Calculated properties

Calculations on a Ga atom (neighbours O at 1.85, 1.87, 1.87 and 1.88 Å; nearest metal In at 2.93 Å; 3.9 Å from the defect) at an O vacancy holding two H (charge +1; as two H on metals; the missing O was bonded to 1 Ga and 2 Zn; nearest metals Zn at 1.8 Å, Ga at 2.2 Å, Zn at 2.5 Å, Zn at 3.3 Å and Ga at 3.7 Å) in amorphous InGaZnO4 of low density (5.53 g/cm³) with HSE06 on r²SCAN geometries (remark: a learned potential made the glass; the structure isn't a minimum in HSE06; this method's Ga and In couplings were 30 to 70% too small in two measured radicals; the isotropic part lacks core polarization; this form is never the stable one in HSE06) yield an isotropic average Tr(A)/3 of the ⁶⁹Ga hyperfine tensor of -27.0 MHz, a ⁶⁹Ga principal hyperfine coupling (smallest in magnitude) of -25.3 MHz, a ⁶⁹Ga hyperfine coupling A_yy (intermediate-magnitude principal value) of -27.6 MHz and a largest-magnitude principal value of the ⁶⁹Ga hyperfine tensor of -28.0 MHz.

With r2SCAN, we obtain for interstitial oxygen in an a-ZrO2 stack contacted on both sides by TiN(001) electrodes (2.0 Å from the electrode's outer plane at interface 2, 8.6×10¹³ per cm²) (remark: one site in one model; the defect moves or rebonds away from this site) an electrons donated by the defect to the electrode (Bader) of -0.21, a shortest bond length of the O atom, to Ti of 2.04 Å and an oxygen Bader charge of -1.33 e.

Calculations on a Zn atom (bonded to 4 O; 2.39 Å from the defect) at interstitial H (charge +1; as a hydroxyl; nearest metals Zn at 2.4 Å, In at 2.6 Å, Ga at 2.6 Å, In at 2.8 Å and In at 3.1 Å) in amorphous In-Ga-Zn oxide (In:Ga:Zn = 5:1:3) with r2SCAN (remark: such values missed their lab check; a learned potential made the glass; the sign means little, as η is near 1) yield a ⁶⁷Zn quadrupole coupling constant (C_Q) of 25.1 MHz and an EFG asymmetry parameter η of 0.92.

Calculations on alpha-Mg with RPBE yield a cell parameter a of 3.230 Å and a unit cell dimension c of 5.245 Å. Experiment gives it a = 3.2 Å (hcp).

With binary-encounter-Bethe (BEB) theory on Hartree-Fock orbitals with an ωB97M-V threshold, we obtain for gaseous CClBr2I (name: dibromochloroiodomethane) (remark: not checked against measurements) an ionization rate constant K_iz for Maxwellian electrons at T_e = 2 eV of 5.5e-16 m³/s, an ionization rate constant K_iz for Maxwellian electrons at T_e = 3 eV of 4.5e-15 m³/s, an ionization rate constant K_iz for Maxwellian electrons at T_e = 5 eV of 2.8e-14 m³/s and an ionization rate constant K_iz for Maxwellian electrons at T_e = 10 eV of 1.3e-13 m³/s.

With RPBE, we obtain for H2S adsorbed on bare TaC(100) (coverage 0.78 per nm², intact) a d_min(S_ads-Ta_surf) of 2.80 Å.

Calculations on one impact of a neutral 25 eV Ar atom on clean Si(100)-p(2×2) asymmetric-dimer surface after addition of 13.5 F/nm² (incident along the normal, on a line that passes 0.72 Å from F 1.0 Å above the top and 1.81 Å from Si 0.2 Å below the top, slab at 0 K, depths below the host's highest atom, negative above it) with r²SCAN molecular dynamics (remark: one trajectory, not a mean) yield an increase in potential energy at t = 41 fs of 8.26 eV, an increase in potential energy at t = 55.1 fs of 10.55 eV, an increase in potential energy at t = 105 fs of 16.98 eV, an increase in potential energy at t = 158.2 fs of 13.61 eV, an increase in potential energy at t = 185.2 fs of 13.35 eV and an increase in potential energy at t = 238.8 fs of 11.40 eV.

With PBEsol, we obtain for the ledge along [001] on the (110)-oriented surface of NiAl (Pm-3m) (unreconstructed, one layer high, from the vicinal (430) surface with terraces 14.2 Å wide, lowest-energy edge termination in PBEsol at midway chemical potentials, whose least coordinated atom is Al with 8 neighbours, with 0.5 more Al atoms per period than the crystal and its terraces would have, mean over the Al atoms with 10 neighbours within 2.98 Å) an atomic shift from the bulk-truncated position perpendicular to the vicinal plane (positive toward the vacuum) of 0.06 Å and an average relative bond-length change Δd/d_bulk of 0.7 %.

With rev-vdW-DF2, we obtain for an adlayer of atomic Cl on Si-terminated hexagonal MoSi2(10-11) (1.07 nm² cell) (remark: not checked against measurements; the surface itself rearranges) an E_form per adsorbate (mean, 5.6 nm⁻², Cl2(g) reference) of -1.97 eV, an E_form per adsorbate (mean, 7.5 nm⁻², Cl2(g) reference) of -1.91 eV and an E_form per adsorbate (mean, 9.4 nm⁻², Cl2(g) reference) of -1.77 eV.

With HSE06 + one-dimensional multiphonon theory, we obtain for Hg on the Si site (HgSi) in 4H-SiC (on the hexagonal site of Si, net spin 1 μB at charge -1 and 0 μB at charge -2) (remark: from an extrapolated curve; other routes probably dominate; such values missed their lab check badly, and real capture can be far faster) a hole capture cross section by direct multiphonon emission at room temperature for the defect in charge state -2 of 1.3e-20 cm², a hole capture cross section by direct multiphonon emission at 150 K for the defect in charge state -2 of 1.1e-20 cm², a hole capture cross section by direct multiphonon emission at 450 K for the defect in charge state -2 of 2.6e-20 cm², a hole capture coefficient C_p at room temperature by direct multiphonon capture, initial charge state -2 of 1.1e-13 cm³/s and an E_a(σ_p) near 300 K, q = -2 before capture of 0.03 eV.

Calculations on the gas-phase dissociative ionization e⁻ + AsMe2(NHMe) → AsMe(NHMe) + CH3⁺ + 2 e⁻ with PBE0-D3(BJ)//ωB97X-D3(BJ) (remark: not checked against measurements) yield a thermochemical onset at 0 K of 12.52 eV.

Calculations on one Ti atom on free-standing monolayer h-BN with a six-atom hole (one ring) (where it lands, in a periodic sheet of 66 atoms) with r²SCAN+rVV10 yield a highest occupied eigenvalue aligned to the electrostatic vacuum potential on the atom's side of -4.98 eV and an E_LUMO vs. vacuum level on the side with the atom of -3.59 eV.

Calculations on interstitial W in 3R-MoS2 (R3m) with r²SCAN+rVV10 yield a d_min(W–S), q = +2 of 2.33 Å and a d_min(W–S), q = +1 of 2.33 Å.

Calculations on gaseous Cd(OH)⁻ (singlet, anion of: hydroxocadmium) with ωB97X-D3(BJ) yield a mode 1 harmonic frequency (3 modes sorted low to high) of 344 cm-1, a mode 2 harmonic frequency (3 modes sorted low to high) of 460 cm-1 and a mode 3 harmonic frequency (3 modes sorted low to high) of 3842 cm-1.

With r²SCAN+rVV10, we obtain for antipolar orthorhombic Pbca ZrO2 with a silicon cation fraction of 6.25% (clamped to the polar phase's (111) plane at +1% biaxial strain, in its own lowest orientation, one quasi-random Zr30Si2O64 cell) a mean Bader charge on Si atoms of 3.27 e, a mean Bader charge on Zr atoms of 2.69 e and a mean Bader charge on O atoms of -1.36 e.

With HSE06 ΔSCF on r²SCAN geometries, we obtain for P on N's site next to interstitial H in wurtzite GaN (P63mc) (charge +1, atom: Ga with 2 N at 1.85 Å, 1 H at 1.90 Å and 1 P at 2.18 Å, 1.9 Å from the defect) (remark: such values missed their lab check, which had only other elements) a Ga 2p core-electron binding energy shift (ΔCEBE) relative to the pristine lattice of 1.19 eV.

With rev-vdW-DF2, we obtain for CH2CF2 adsorbed on the Ir(111) surface a d_min(C–Ir), adsorbate C to surface Ir of 2.10 Å, a carbon–hydrogen bond length in the adsorbate of 1.10 Å, an internal C-C bond length of the adsorbate of 1.51 Å and a carbon–fluorine bond length in the adsorbate of 1.38 Å.

Calculations on the gas-phase reaction Ir(EtCp)(cod) → IrH(cod) + cyclo[C(CHCH3)CHCHCHCH] (cod: 1,5-cyclooctadiene) with transition-state theory on ωB97M-V//PBE0-D3(BJ) with Lindemann falloff (remark: this method missed its lab check on main-group rates; the saddle lies below the separated products) yield a lg(k/s⁻¹) at 300 °C in 100 Pa of N2 of -17.2.

With ωB97M-V//ωB97X-D3(BJ), we obtain for the gas-phase ligand exchange TiCl4 + SiH3N(CH3)2 → Ti(N(CH3)2)Cl3 + SiH3Cl (remark: not checked against measurements) an activation enthalpy ΔH‡ at 298 K for the singlet pathway from isolated reactants of 31.2 kJ/mol.

With r²SCAN+rVV10, we obtain for the reaction Hacac → acac* + H* (by O-H scission; Hacac = acetylacetone (enol)) on disordered RuO2 layer on Ru(0001), with 3.8 OH per nm² (a model of ruthenium's native oxide) (1.57 nm² cell) (remark: one patch of a glass that a learned potential made) a QTAIM charge of the reacting Ru atom at the transition state of 1.34 e and a QTAIM charge of the reacting H atom at the transition state of 0.65 e.

With HSE06-D3(BJ)//r²SCAN+rVV10, we obtain for the reaction C4H12NSi* + H2O → C4H13NOSi + H* at a full inhibitor layer of bis(dimethylamino)dimethylsilane (bound by SiMe2(NMe2)2 + H* → SiC4H12N* + C2H7N; 2.1 per nm²) on amorphous SiO2 with 4.1 OH per nm² (1.45 nm² cell) (remark: r2SCAN+rVV10 missed its lab check on layers' densities and losses; one patch of a glass that a learned potential made; the slab has a lower form) a reaction barrier from the adsorbed state of 1.56 eV, an E_TS − E(separated reactants) of 0.97 eV, a ΔE, separated reactants → adsorbed products of -0.07 eV, an overall reaction energy, separated reactants to separated products of 0.63 eV and a desorption energy of the gaseous by-product of 0.70 eV.

With r²SCAN+rVV10, we obtain for a C atom (bonded to H, 2 C and Ru; one of 2 alike) of intact adsorbed RuCp2 on bare Mo(110) (coverage 0.89 per nm²) (remark: partly dissociated, with a bond stretched by over 18%) a C–H bond length of 1.08 Å, a shortest C-C bond distance of 1.41 Å, a max. C-C bond distance of 1.46 Å, a C–Ru bond length of 2.22 Å and a z coordinate relative to the highest non-hydrogen atom of the slab without adsorbate of 3.4 Å.

With ωB97M-V//ωB97X-D3(BJ), we obtain for the gas-phase dissociative electron attachment e⁻ + ZrCl3(acac) → ZrCl3⁻ + acac (acac: acetylacetonato) (remark: not checked against measurements; a ground state's spin is unsure) a thermochemical onset at 0 K of 3.72 eV.

Calculations on the gas-phase dissociation IrH⁺ → Ir⁺ + H with ωB97M-V//ωB97X-D3(BJ) (remark: not checked against measurements; includes a large, rough spin-orbit shift; a ground state's spin is unsure) yield an energy of dissociation at 0 K of 3.08 eV.